First-principles data

## β-Ga2O3:Sb (C2/m, [Sb] = 9.5×10²⁰ cm⁻³, on 2.5% of Ga sites), periodically repeated neutral dopants, site with 6 O neighbors and point symmetry m, r2SCAN lattice constants of the pristine host, no SOC
TASK on r2SCAN geometries results
remark: not checked against measurements; one dopant per cell can't show mixed charge states
number of itinerant carriers in the host bands per dopant: 0.00

## InGaZnO4 (space group R3m) doped with 3.1×10²¹ cm⁻³ Sn on 25% of the Zn sites, layered Ga/Zn ordering, periodically repeated neutral impurities, r2SCAN lattice of the pure host crystal, spin-orbit coupling not included
HSE06 on r2SCAN geometries results
remark: not checked against measurements; one dopant per cell can't show mixed charge states
number of itinerant carriers in the host bands per dopant: 0.00

## 3C-SiC (space group F-43m) with 1.56% of the Si atoms replaced by Sn (7.6×10²⁰ cm⁻³), periodic dopants in the neutral charge state, lattice vectors of the r2SCAN-relaxed undoped host, spin-orbit effects omitted
LAK on r2SCAN geometries results
remark: not checked against measurements
number of itinerant carriers in the host bands per dopant: 0.00

## heavily doped Ge (Fd-3m) with C substituting for 0.463% of the host atoms (2.0×10²⁰ cm⁻³), neutral dopants in a periodic supercell, undoped r2SCAN lattice parameters, without SOC, CBM taken at L
LAK on r2SCAN geometries results
remark: not checked against measurements
number of itinerant carriers in the host bands per dopant: 0.00